Simulation summary

amorphous oxide of In and Zn in the atomic ratio 1:3, Zn atom (bonded to 4 O; 2.49 Å from the defect) at interstitial H (charge +1; as a hydroxyl; nearest metals Zn at 2.3 Å, Zn at 2.5 Å, Zn at 2.5 Å, Zn at 2.5 Å and In at 2.6 Å) | r2SCAN meta-GGA (remark: not checked against measurements; a learned potential made the glass; without the cell's charged background, about 0.2 eV higher per unit of positive charge; with the core hole its sign may differ) | initial-state zinc 1s core-electron binding energy minus its mean value in the film without defects 0.04 eV | Zn 1s binding energy shift in the initial-state approximation, relative to the same atom without the defect 0.21 eV
amorphous form of InGaZnO₄, In atom (bonded to 4 O; to 5 O without the defect; 2.57 Å from the defect) at an O vacancy (charge +2; the missing O was bonded to 1 In, 1 Ga and 2 Zn; nearest metals Zn at 2.2 Å, Zn at 2.4 Å, Ga at 2.5 Å, In at 2.6 Å and Ga at 3.5 Å) | LAK on r²SCAN geometries (remark: such values missed their lab check, which had only other elements; a learned potential made the glass) | ¹¹⁵In NMR quadrupolar coupling parameter C_Q -353 MHz
V_O carrying 2 extra F atoms near the amorphous Al₂O₃/orthorhombic Hf₀.₅Zr₀.₅O₂(100) interface, 0.0 Å into the amorphous Al2O3 from interface 1 | HISS (remark: one site in one model; not checked against measurements) | binding energy of 2 F relative to free atoms (positive = bound), in charge state 0 before and after 11.99 eV | binding energy of 2 F relative to free atoms (positive = bound), in charge state -1 before and after 11.74 eV | binding energy of 2 F relative to free atoms (positive = bound), in charge state -2 before and after 12.18 eV | binding energy (positive if bound) relative to 2 free F atoms (Fermi level at the CBM of orthorhombic Hf0.5Zr0.5O2) 12.05 eV
reaction GeH₃-H + OH⁻ in water with N(CH₃)₄⁺, breaking the Ge-H bond, 3 further explicit waters, etchant at 1 mol/L, its parts already together, associative path | ωB97M-V/C-PCM//B3LYP-D4 (remark: this method missed its lab check; the change with temperature is unreliable; rough, as its top isn't a saddle; ωB97M-V's barriers for Ge and SiGe are far above those from measured etch rates) | per-bond log10 TST rate (rate in s⁻¹) for 1 M preassociated etchant at T = 80 °C -4.9
WO3 (space group P21/c), Pd on W's site | DD-RSH-CAM | nearest-neighbor Pd-O distance (charge state -3) 1.93 Å | distance of the Pd atom from the lattice site, charge -3 0.20 Å
gas-phase formation of MoO(OOH)F₃ and HF from MoOF₄ and H₂O₂ by protonolysis | transition-state theory with Eckart tunneling on ωB97M-V//ωB97X-D3(BJ) (remark: this method missed its lab check on rates) | decadic logarithm of the reaction rate constant in cm³ per molecule per second at 100 °C in the high-pressure limit -18.8 | decadic logarithm of the reaction rate constant in cm³ per molecule per second at 200 °C in the high-pressure limit -17.8 | decadic logarithm of the reaction rate constant in cm³ per molecule per second at 300 °C in the high-pressure limit -17.0 | decadic logarithm of the reaction rate constant in cm³ per molecule per second at 400 °C in the high-pressure limit -16.5
an O vacancy with added 2 H near the interface of SiO2 on Si(001) (model 3), 5.6 Å into the amorphous SiO2 from interface 1 | HSE06 hybrid DFT (remark: one site in one model; the passivant doesn't stay bonded at the defect; its rebonding leaves an atom further out short of a bond; the defect moves or rebonds away from this site) | net spin magnetic moment in charge state +4 0.00 μB
vacancy on the Ga site near the interface of SiO₂ on both polar surfaces of Al₀.₂₅Ga₀.₇₅N, 3.2 Å into the Al0.25Ga0.75N from interface 1, the metal face, (0001), of Al0.25Ga0.75N against SiO2, at a site bonded to 4 N, Fermi level at the VBM of Al0.25Ga0.75N, against α-Ga | HISS (remark: one site in one model; a hybrid's energy for a metal is a doubtful reference; not checked against measurements) | E_form(q = 0) 7.74 eV | E_form(q = -1) 9.77 eV | E_form(q = -2) 12.21 eV
zinc-blende GaSb (space group F-43m), Cu migration by the interstitial mechanism, path: the lowest for long-range travel, charge +1 | DFT (PBEsol) (remark: a rival form or path lies close; not checked against measurements) | lowest eigenvalue of the saddle-point elastic dipole tensor relative to the orientation-averaged ground state (positive for lattice expansion) -1.8 eV | intermediate principal value of the saddle-point elastic dipole tensor relative to the orientation-averaged ground state (positive = expansive) -1.4 eV | maximum eigenvalue of the elastic dipole difference P_saddle − ⟨Pgs⟩, with ⟨ ⟩ the average over orientations (positive = expansive) -1.3 eV
amorphous oxide of Ga and Zn in the atomic ratio 1:1, O atom (neighbours Ga at 1.81 Å (which has 4 O), Zn at 1.88 Å (4 O), Zn at 1.96 Å (4 O)), defect-free, quenched sample 5, 1 eV broadening, energy scale calibrated to ZnO's measured peak | r²SCAN with half a core hole (remark: such values missed their lab check; a learned potential made the glass) | X-ray absorption onset E_onset at the O K edge (0.25 Mb criterion) 532.50 eV | center of mass of the O K-edge XAS spectrum between 528 and 548 eV 539.09 eV | photon energy at the only peak of the oxygen K-edge X-ray absorption spectrum 537.2 eV
As-doped GaN (P63mc, 1.39% of N sites substituted, 6.1×10²⁰ cm⁻³), periodic array of neutral dopants, at the undoped r2SCAN lattice, no spin-orbit coupling | TASK on r²SCAN geometries (remark: not checked against measurements) | shift of the valence band maximum on doping, referenced to the host atomic cores 0.057 eV | band-unfolding weight of the VBM state 94 % | As share of the VB edge 9.0 % | dopant-induced CB edge shift (host-core reference) 0.034 eV | unfolded weight at the conduction band edge Ec 98 % | As character of the CBM 0.4 %
Ge(001)-(2×1):H surface, apart from the reacting sites, reaction Si2H6(g) → SiH3* + SiH3* (dissociative adsorption; SiH3 goes to the Ge atom and SiH3 to the Ga atom) at the two atoms of one dimer (bare Ge and bare Ga), 2.56 nm² cell | HSE06-D3(BJ)//r²SCAN+rVV10 (remark: r2SCAN+rVV10 missed its lab check on barriers; its electronic state is in doubt) | reverse activation barrier Ea(rev) 1.25 eV
orthorhombic Hf₀.₅Zr₀.₅O₂(100) film on an amorphous SiO₂ substrate, O atom (bonded to 1 H at 1.01 Å, 1 Si at 1.71 Å and 1 Zr at 2.25 Å; bonded to the added H; 0.4 Å into the amorphous SiO2 from the interface) at an O vacancy with added 2 H (charge +4; 0.4 Å into the amorphous SiO2 from the interface) in a stack | PBEsol ΔSCF on HSE06 geometries (remark: atoms' shifts narrowly missed their lab check; one small model of the interface; the alloy is an ordered stand-in; the passivant doesn't stay bonded at the defect) | EB(O 1s, with defect) − EB(O 1s, same atom without defect) 2.97 eV | initial-state O 1s binding energy shift relative to the same atom in the defect-free structure 2.40 eV | O 1s ΔBE, final-state part (with defect minus without, same atom) 0.57 eV
amorphous oxide of In and Zn in the atomic ratio 1:1, Zn atom (bonded to 4 O; to 5 O without the defect; 2.55 Å from the defect) at an O vacancy (charge 0; the missing O was bonded to 2 In and 2 Zn; nearest metals In at 1.7 Å, In at 2.0 Å, Zn at 2.1 Å, Zn at 2.5 Å and In at 3.6 Å) | r2SCAN meta-GGA (remark: such values missed their lab check; a learned potential made the glass) | ⁶⁷Zn quadrupole coupling C_Q (eQV_zz/h) 18.6 MHz | EFG asymmetry parameter η 0.71
CF₂ adsorbed on (2×2)-reconstructed GaAs(100) ending in As-S pairs, coverage 0.78 per nm², intact | r²SCAN+rVV10 (remark: at best metastable, as a reacted form is lower in r2SCAN+rVV10; a bond of the surface opens) | slab deformation energy 1.32 eV | adsorbate deformation energy 0.25 eV | E_int between the deformed adsorbate and surface -3.25 eV | non-local van der Waals contribution to the adsorption energy -0.18 eV | change in vibrational zero-point energy (ZPE) due to adsorption 0.08 eV | highest normal-mode wavenumber of the adsorbate in the harmonic approximation 1021 cm-1
amorphous oxide of Ga and Zn in the atomic ratio 2:1, Zn atom (bonded to 4 O at 1.87 to 2.10 Å), defect-free, quenched sample 7 | HSE06 on r²SCAN geometries (remark: such values missed their lab check; a learned potential made the glass) | ⁶⁷Zn quadrupole coupling C_Q (eQV_zz/h) -24.9 MHz